{"formula": "Al1 N8 Sc6 Y1", "sg": "C2/m, No. 12", "case": "uniaxial [001] strain of +1.6%", "xc": "PET-OMAD-S (machine-learned potential)", "ΔE vs. the undeformed cell [meV per atom]": 2.885, "stress along the uniaxial loading direction (positive for tension) [GPa]": 4.995}
{"formula": "O6 Pb2 Sn1 Ti1", "sg": "P2_1/c, No. 14", "case": "-1.5% isotropic strain within the (001) plane", "xc": "PET-OMAD-S (machine-learned potential)", "ΔE vs. the undeformed cell [meV per atom]": 5.437, "mean in-plane stress σ∥ (positive = tensile) [GPa]": -4.671}
{"formula": "Ge1 Se1 Sn1 Te1", "sg": "R3m, No. 160", "case": "-1.5% isotropic strain within the (0001) plane", "xc": "DFT-PBEsol", "ΔE vs. the undeformed cell [meV per atom]": 3.476, "mean in-plane stress σ∥ (positive = tensile) [GPa]": -1.353}
{"formula": "HfV5CN5", "sg": "P3m1", "case": "-3.6% biaxial strain in the (0001) plane, other dimensions held", "xc": "GFN1-xTB (tight binding)", "remark": "doubtful: it relaxed to a cell whose proportions differ from the given one's by over 8%", "ΔE vs. the undeformed cell [meV per atom]": 27.40, "mean in-plane stress σ∥ (positive = tensile) [GPa]": -16.58}
{"formula": "HgMg3S2Se2", "sg": "P3m1", "case": "-3% biaxial strain in the (11-20) plane", "xc": "TPSS", "ΔE vs. the undeformed cell [meV per atom]": 9.491, "mean in-plane stress σ∥ (positive = tensile) [GPa]": -1.837}
{"formula": "TaW2", "sg": "Fmmm", "case": "-1.2% uniaxial strain along [001]", "xc": "MACE-MPA-0 (machine-learned potential)", "ΔE vs. the undeformed cell [meV per atom]": 2.262, "stress along the uniaxial loading direction (positive for tension) [GPa]": -3.607}
{"formula": "Cs4HFBr2", "sg": "Cmmm", "case": "-1.2% biaxial strain in the (010) plane", "xc": "CHGNet 0.3.0+D3(BJ) (machine-learned potential)", "ΔE vs. the undeformed cell [meV per atom]": 0.850, "mean in-plane stress σ∥ (positive = tensile) [GPa]": -0.348}
{"formula": "Al2 Ru1", "sg": "I4/mmm, No. 139", "case": "+1% isotropic strain within the (001) plane", "xc": "DFT-PBEsol", "ΔE vs. the undeformed cell [meV per atom]": 2.601, "mean in-plane stress σ∥ (positive = tensile) [GPa]": 3.223}
{"formula": "Ag3In3SnSb", "sg": "Pmm2", "case": "-1.2% uniaxial strain along [010]", "xc": "DFT-PBEsol", "remark": "doubtful", "ΔE vs. the undeformed cell [meV per atom]": 0.917}
{"formula": "Bi1 Ga1 Pt2", "sg": "Pmmn, No. 59", "case": "-3% isotropic strain within the (001) plane", "xc": "PET-OMat-S (machine-learned potential)", "ΔE vs. the undeformed cell [meV per atom]": 15.59, "mean in-plane stress σ∥ (positive = tensile) [GPa]": -4.107}
{"formula": "Pb2CdSeTe2", "sg": "I4mm", "case": "+3% biaxial strain in the (001) plane", "xc": "DFT (r2SCAN)", "ΔE vs. the undeformed cell [meV per atom]": 16.03, "mean in-plane stress σ∥ (positive = tensile) [GPa]": 2.628}
{"formula": "Ga2 S1 Se1", "sg": "P-6m2, No. 187", "case": "uniaxial [1-100] strain of +1%", "xc": "PET-OMAD-S+D3(BJ) (machine-learned potential)", "ΔE vs. the undeformed cell [meV per atom]": 0.630, "stress along the uniaxial loading direction (positive for tension) [GPa]": 0.925}
{"formula": "Nb1 O4 Ti1", "sg": "Pca2_1, No. 29", "case": "-3.6% isotropic strain within the (100) plane", "xc": "DFT (r2SCAN)", "remark": "doubtful", "ΔE vs. the undeformed cell [meV per atom]": 23.43, "mean in-plane stress σ∥ (positive = tensile) [GPa]": -7.498}
{"formula": "Mg1 O4 Zn3", "sg": "P-4m2, No. 115", "case": "uniaxial [110] strain of +4.5%", "xc": "DFT-PBEsol", "ΔE vs. the undeformed cell [meV per atom]": 4.791, "stress along the uniaxial loading direction (positive for tension) [GPa]": 3.186}
{"formula": "Al1 Ga5 N6", "sg": "P31m, No. 157", "case": "-0.75% isotropic strain within the (0001) plane", "xc": "GFN1-xTB (tight binding)", "ΔE vs. the undeformed cell [meV per atom]": 0.966, "mean in-plane stress σ∥ (positive = tensile) [GPa]": -1.633}
{"formula": "Mg2 O3 Zn1", "sg": "P-3m1, No. 164", "case": "uniaxial [0001] strain of +2%, laterally clamped", "xc": "DFT-PBE", "ΔE vs. the undeformed cell [meV per atom]": 3.527, "stress along the uniaxial loading direction (positive for tension) [GPa]": 6.105}
{"formula": "O5 Ta2", "sg": "Cmmm, No. 65", "case": "-2% isotropic strain within the (100) plane", "xc": "RPBE", "ΔE vs. the undeformed cell [meV per atom]": 17.70, "mean in-plane stress σ∥ (positive = tensile) [GPa]": -9.951}
{"formula": "wurtzite MgTe", "sg": "P6_3mc, No. 186", "case": "+1.5% isotropic strain within the (10-10) plane", "xc": "RPBE", "ΔE vs. the undeformed cell [meV per atom]": 2.321, "mean in-plane stress σ∥ (positive = tensile) [GPa]": 0.759}
{"formula": "Mg3 O4 Zn1", "sg": "R-3m, No. 166", "case": "uniaxial [11-20] strain of +1%", "xc": "DFT-PBE", "ΔE vs. the undeformed cell [meV per atom]": 0.753, "stress along the uniaxial loading direction (positive for tension) [GPa]": 2.435}
{"formula": "B1 Fe2 Ni1", "sg": "I-4, No. 82", "case": "+1.5% (001) biaxial strain, out-of-plane dimension fixed", "xc": "SevenNet-l3i5 (machine-learned potential)", "ΔE vs. the undeformed cell [meV per atom]": 4.323, "mean in-plane stress σ∥ (positive = tensile) [GPa]": 4.822}
{"formula": "C2 Ca1 K2 O6", "sg": "R-3m, No. 166", "case": "uniaxial [1-100] strain of +4.5%", "xc": "PBEsol+D3", "ΔE vs. the undeformed cell [meV per atom]": 7.647, "stress along the uniaxial loading direction (positive for tension) [GPa]": 4.141}
{"formula": "Ge1 Si7", "sg": "R3m, No. 160", "case": "-2% isotropic strain within the (0001) plane", "xc": "Tersoff (force field)", "ΔE vs. the undeformed cell [meV per atom]": 11.01, "mean in-plane stress σ∥ (positive = tensile) [GPa]": -4.423}
{"formula": "CdZnGa4O8", "sg": "F-43m", "case": "-1.2% biaxial strain in the (110) plane", "xc": "SevenNet-l3i5 (machine-learned potential)", "ΔE vs. the undeformed cell [meV per atom]": 2.756, "mean in-plane stress σ∥ (positive = tensile) [GPa]": -3.230}
{"formula": "Co4GeSi3", "sg": "R3", "case": "+2.25% shear strain between [0001] and [11-20]", "xc": "DFT-PBEsol", "ΔE vs. the undeformed cell [meV per atom]": 1.988, "σ_shear [GPa]": 2.606}
{"formula": "Fe3 Ru1 W2", "sg": "Ama2, No. 40", "case": "+0.5% isotropic strain within the (010) plane", "xc": "MACE-MPA-0 (machine-learned potential)", "ΔE vs. the undeformed cell [meV per atom]": 0.796, "mean in-plane stress σ∥ (positive = tensile) [GPa]": 1.952}
{"formula": "cubic SrSnO3", "case": "uniaxial [001] strain of -1%", "xc": "rigid-ion Morse (force field)", "ΔE vs. the undeformed cell [meV per atom]": 1.072, "stress along the uniaxial loading direction (positive for tension) [GPa]": -2.588}
{"formula": "Ga1 N6 Sc2 Y3", "sg": "P3m1, No. 156", "case": "+1.6% (11-20) biaxial strain, out-of-plane dimension fixed", "xc": "DFT-PBEsol", "ΔE vs. the undeformed cell [meV per atom]": 8.338, "mean in-plane stress σ∥ (positive = tensile) [GPa]": 6.426}
{"formula": "wurtzite CdO", "case": "-1% isotropic strain within the (11-20) plane", "xc": "DFT-PBE", "ΔE vs. the undeformed cell [meV per atom]": 0.795, "mean in-plane stress σ∥ (positive = tensile) [GPa]": -0.749}
{"formula": "O4 Si1 Sn1", "sg": "P2_1, No. 4", "case": "+1.6% (100) biaxial strain, out-of-plane dimension fixed", "xc": "DFT-PBE", "ΔE vs. the undeformed cell [meV per atom]": 1.029, "mean in-plane stress σ∥ (positive = tensile) [GPa]": 0.827}
{"formula": "Se4 Sn1 Zr1", "sg": "C2/m, No. 12", "case": "uniaxial [001] strain of -1%", "xc": "DFT (LDA)", "ΔE vs. the undeformed cell [meV per atom]": 0.431, "stress along the uniaxial loading direction (positive for tension) [GPa]": -0.686}
{"formula": "t-HfO2", "case": "-3% isotropic strain within the (110) plane", "xc": "DFT-PBE", "ΔE vs. the undeformed cell [meV per atom]": 29.00, "mean in-plane stress σ∥ (positive = tensile) [GPa]": -14.51}
{"formula": "N5 Ta3", "sg": "Imm2, No. 44", "case": "+3% isotropic strain within the (001) plane", "xc": "PET-OMAD-S+D3(BJ) (machine-learned potential)", "ΔE vs. the undeformed cell [meV per atom]": 31.00, "mean in-plane stress σ∥ (positive = tensile) [GPa]": 14.02}